Within HSE06, a C dangling bond (backed by three C) with added H near the interface of SiO2 on diamond(111) (0.9 Å into the diamond from interface 2) (remark: one site in one model; a lower structure may be missing; not checked against measurements) is found to have a binding energy (positive if bound) relative to interstitial H 3.0 Å into the diamond (Fermi level at the VBM of diamond) of 5.69 eV, a binding energy (positive if bound) relative to interstitial H 3.0 Å into the diamond (Fermi level at mid-gap of diamond) of 7.19 eV and a binding energy (positive if bound) relative to interstitial H 3.0 Å into the diamond (Fermi level at the CBM of diamond) of 3.71 eV.